DFT results

With r2SCAN+rVV10 with HSE06 band edges, we obtain for the Pnma barium iodide (101)/P2/c indium tantalate (010) interface a valence offset (film less substrate) of 1.10 eV and a conduction offset (film less substrate) of -0.367 eV. Calculations on P4/nmm AgLaOS(001) on P4/nmm LaSF(001), fit 2 with r2SCAN+rVV10 with HSE06 band edges yield a valence offset (film less substrate) of 2.06 eV and a conduction offset (film less substrate) of 2.10 eV. With HSE06 with spin–orbit coupling, we obtain for the GaAsP (P fraction 0.75)/In<sub>0.0625</sub>Al<sub>0.1875</sub>Ga<sub>0.75</sub>P heterojunction on GaAs(001) an electron barrier from the first layer into the second of -0.114 eV, a hole barrier from the first layer into the second of 0.215 eV, a calculated first layer's gap of 1.65 eV and a calculated second layer's gap of 1.75 eV. With r2SCAN meta-GGA, we obtain for Nb3Au on amorphous SiO2 (remark: a learned potential made the glass) an effective work function of 4.25 eV, a work function of the parted electrode of 4.21 eV and a unrelaxed work of separation of 1.15 J/m².